Simulation summary

Within harmonic transition-state theory on RPBE//rev-vdW-DF2, the reaction ScCp2Cl* → Sc(cyclo[CCHCHCHCH])CpCl* + H* on Al/Sc-terminated Al3Sc(111) precovered with 15.3 Al per nm² (surface cell area 2.03 nm²) (remark: the surface itself rearranges; may be too fast, as any rise to the separated fragments isn't counted) is found to have a base-10 logarithm of the reactive sticking coefficient at 300 °C of -13.5.
Within ωB97M-V//r2SCAN+rVV10, the etch step SF4(g) → F (on 1 Hf) + F (on 2 Hf) + SF2 (on 1 O), with the surface's Hf-O parted (SF4 breaking its S-F bond) on bare m-HfO2(001) surface (1.06 nm² surface cell) (remark: not checked against measurements; the surface is metastable, as it has a lower form) is found to have a product energy with respect to the separated reactants of -5.06 eV.
An O atom (bonded to 3 In and 1 Zn; 3.46 Å from the defect) at an O vacancy (charge +2; the missing O was bonded to 4 In; nearest metals In at 2.1 Å, In at 2.3 Å, In at 2.5 Å, In at 2.6 Å and In at 3.3 Å) in amorphous ternary oxide containing indium and zinc in a mole ratio of 2 to 1 was studied in HSE06 on r2SCAN geometries (remark: such values missed their lab check; a learned potential made the glass), where its nuclear quadrupole coupling constant C_Q of ¹⁷O equals 2.49 MHz.
An O atom (of a hydroxyl; neighbours Ga at 1.90 Å (which has 4 O), In at 2.25 Å (6 O); H at 0.979 Å; 0.98 Å from the defect) at interstitial H (charge -1; as a hydroxyl; nearest metals Ga at 2.5 Å, In at 2.6 Å, In at 2.6 Å, Ga at 2.6 Å and In at 3.1 Å) in amorphous indium gallium zinc oxide with an atomic ratio of In:Ga:Zn = 3:1:1 was studied in LAK ΔSCF on r2SCAN geometries (remark: a learned potential made the glass; metals trap two of the electrons, and in HSE06 such forms are almost never as stable as charge +1; without the cell's charged background, about 0.2 eV higher per unit of positive charge), where its O 1s XPS binding energy shift vs. the mean over O atoms in the defect-free film equals 2.41 eV.
Si at the Σ9 (114)[1-10] symmetric tilt grain boundary in fcc Cu (substituting for Cu, 0.92 solute atoms per nm²) was studied in r²SCAN (remark: a lower structure may exist), where its shortest Si–Cu interatomic distance equals 2.40 Å, its Bader charge of the Si solute equals 0.11 e and its grain boundary expansion relative to the clean boundary, measured along the boundary normal equals 0.01 Å.
A C atom (in C2H6Si; bonded to 3 H and Si; one of 2 alike) of the adsorbed product of the step SiMe3* → SiMe2* + Me* (earlier: SiMe3(NMe2) dissociates at its bond to NMe2) on bare Rh(111) (coverage 1.01 per nm²) was studied in RPBE ΔSCF on r2SCAN+rVV10 geometries (remark: its lab check passed, but had no case like this; the product may have lower forms), where its C 1s core-level binding energy relative to EF (calibrated against one experimental peak) equals 283.62 eV.
the second transition state in the aqueous cleavage of the Ge-Ge bond of Ge(GeH3)(OH)2-GeH3 (a cluster model of germanium) by HF (6 further explicit waters, etchant at 1 mol/L, associative path; at this point: Ge-Ge breaks) was studied in B3LYP-D4/C-PCM, where its internuclear distance of the scissile Ge–Ge bond to the leaving group equals 3.598 Å and its abs(ν_imag) equals 40 cm⁻¹.
Within LAK on r2SCAN geometries, an O atom (bonded to 3 Ga; 2.54 Å from the defect) at an O vacancy holding two H (charge 0; as two H on metals; the missing O was bonded to 2 Ga and 2 Zn; nearest metals Zn at 1.7 Å, Ga at 2.0 Å, Ga at 2.2 Å, Zn at 2.4 Å and Zn at 3.5 Å) in amorphous ternary oxide containing gallium and zinc in a mole ratio of 2 to 1 (remark: such values missed their lab check; a learned potential made the glass) is found to have a nuclear quadrupole coupling constant C_Q of ¹⁷O of 5.38 MHz.
Within r2SCAN-D4/SMD//B3LYP-D4, the wet-etch step in which aqueous F⁻ breaks the Si-Ge bond of the SiGe cluster model SiF3-Ge(SiH3)3 (1 M etchant, 3 more waters treated explicitly, associative channel) (remark: this method missed its lab check) is found to have a ΔG for forming the first intermediate, an adduct, from the separate reactants at 25 °C of -26.8 kJ/mol, a G_rel(TS2) at 25 °C (Si–O bond making, isolated reactants = 0) of -11.1 kJ/mol, a ΔG of the second intermediate vs. separated reactants (adduct, 25 °C) of -24.5 kJ/mol, a ΔG(TS3, Si–Ge cleavage) vs. separated reactants at 25 °C of -15.1 kJ/mol, a ΔG(isolated reactants → IM3) at 25 °C (bond broken and new group on the center in IM3) of -30.4 kJ/mol and a ΔG(INT4) vs. separated reactants, bond cleaved and new group bound to the center, 25 °C of -28.2 kJ/mol.
The reaction Si-O + H2S → Si-SH + H-O of one molecule with one Si-O bond in non-crystalline HfSiO4 (breaking one 1.6 Å bond, chosen for its low saddle-point energy, between an attacked Si with 4 O ligands and a leaving O linking 2 Si at an angle of 130°) was studied in PBE0-D3(BJ) on r2SCAN+rVV10 geometries (remark: a learned potential made the glass; the molecule splits at another bond first; the attacked bond doesn't fully break), where its calculated Eg(Γ) of the product cell equals 6.27 eV.
Within PBEsol, the band of the skeletal bend at C bonded to O, Ru and W (mixed with the skeletal bend at W bonded to four C and four Ru; the lower in wavenumber of 2 such; one mode per cell) at the reacting site after the step W(CO)5* → W(CO)4* + CO* (earlier: W(CO)6 dissociates at its bond to CO) on bare Ru(0001) surface (cell area 1.0 nm²) (remark: such values missed their lab check in r2SCAN+rVV10; the product may have lower forms) is found to have a harmonic frequency ω of 339 cm⁻¹.
Ga on Zn's site next to N on O's site in wurtzite ZnO (space group P63mc) (charge 0, Cs symmetry) was studied in HSE06 at r2SCAN's lattice, where its length of the defect's N-Ga bond equals 1.838 Å.
The lithium-lithium pair (Li_Ga–Li_i) in GaN (gallium(III) nitride) (most stable geometry for each charge state) was studied in HSE06 (remark: not checked against measurements), where its lowest principal value of the elastic dipole tensor for q = -1, EF = E_VBM (positive = expansive) equals 3.6 eV, its intermediate principal value of the elastic dipole tensor (positive = expansive) for charge state -1, Fermi level at the VBM equals 4.0 eV and its most positive principal value of the elastic dipole tensor for charge state -1, Fermi level pinned at the VBM (positive for an expansive defect) equals 6.6 eV.
Within r²SCAN, Ni on Si's site in zinc-blende SiGe (space group F-43m) (an ordered alloy, in its lowest form at each charge) (remark: not checked against measurements) is found to have a lowest principal value of the elastic dipole tensor for q = +1, EF = E_VBM (positive = expansive) of -4.5 eV, an intermediate principal value of the elastic dipole tensor (positive = expansive) for charge state +1, Fermi level at the VBM of -4.5 eV and a most positive principal value of the elastic dipole tensor for charge state +1, Fermi level pinned at the VBM (positive for an expansive defect) of 1.9 eV.
Ca on Ga's site next to a vacancy of O in beta-Ga2O3 (space group C2/m) (charge +2, spin 1/2, on the Ga site with 4 O at a mean 1.84 Å and the O site with 3 Ga at a mean 1.91 Å, about C1 symmetry, nucleus: Ga with 4 O at 1.83 to 1.86 Å, 3.36 Å from the atom with the most spin) was studied in r2SCAN on HSE06 geometries, where its ⁶⁹Ga nuclear quadrupole coupling eQV_zz/h equals 15.8 MHz and its spin density integrated over the atom's Voronoi cell equals -0.002 electrons.
Within r²SCAN, the indium-indium pair (In_Sn–In_Sn) in cassiterite (stannic oxide) (most stable geometry for each charge state) (remark: the pair may not be bound; not checked against measurements) is found to have a relaxation volume (charge state -2, electron reservoir at the VBM) of 10.1 Å³, a relaxation volume for q = -2, EF at the CBM of -7.1 Å³, a gradient of formation energy against tensile biaxial strain, (001) plane, charge -2, p-type limit (EF at VBM) of -146 meV/% and a dE_f/dε (uniaxial stress ∥ [100], tensile ε > 0, q = -2, EF = E_VBM) of -29 meV/%.